First-principles data

DFT-r2SCAN gives a neutral V(Sb) center (next to 6 Te) in a sheet of Sb2SeTe2 (35-atom cell, μ_i = μ_i(pure element)) (remark: doubtful: it includes the strain energy of another functional's geometry) an energy of formation of 1.62 eV.
DFT-PBEsol predicts that a neutral Hf(i) center in CaHfO2F2 in R3m, No. 160 (24-atom cell, μ_i = μ_i(pure element)) (remark: doubtful) has an energy of formation of 5.44 eV.